Simulation summary

With HSE06, we obtain for Sr2Ca2GeTe2 (Fdd2) a calculated band gap of 1.6 eV.
Calculations on Na23AuSi12O36 (P1) with r2SCAN yield a hole self-trapping energy of 1.32 eV and a depth of the self-trapped hole's level of 3.17 eV.
With RPBE, we obtain for the (130) face of GaZr6N4 (Cmcm) an adsorption energy of O by RPBE of -2.52 eV.
With r²SCAN+rVV10, we obtain for the (010) face of PbAsO2I (Cc) (against: water) a semilocal ionisation energy of 6.27 eV and a semilocal electron affinity of 4.03 eV.